Calculated properties

DFT (r2SCAN) run on ZrTi3Ge2 (zirconium titanium germanide) in Fmm2, #42 finished: avg. distance from Ti to its 15 NNs = 3.085 angstrom
mBEEF run on ZnAgPS4 in I-4, #82, arsenic-on-phosphorus substitution (AsP), site fraction 1/5 (remark: doubtful: it includes the strain energy of another functional's geometry) finished: substitutional energy = 0.94 eV
PET-OMat-S (machine-learned potential) run on V2Se3 (vanadium selenide) in P-1, #2, (100) facet, 12.3 Å thick (remark: not the ground state) finished: E_surf = 0.69 J/m^2
SevenNet-0 (machine-learned potential) run on ZrGeO4 in I41/a, (101) surface, 4.4 Å film finished: E_surf = 0.86 J/m^2
PET-MAD-S 1.6 (machine-learned potential) run on Ta5Pd intermetallic in Cmmm, #65 finished: formation energy from the elements = -0.07 eV/atom
hybrid DFT (HSE06) run on CaLa2O2 in I4/mmm, (101) surface, 12.0 Å film finished: calculated band gap E_g = 0.00 eV
DFT (PBEsol) run on Al2Se3 (aluminum selenide) in Imm2, #44, (110) facet, 10.9 Å thick finished: electron affinity χ = 4.30 eV
SevenNet-0 (machine-learned potential) run on ZrRhAu intermetallic in I4mm, #107, manganese-on-rhodium substitution (MnRh), site fraction 1/9 finished: substitutional energy = 1.14 eV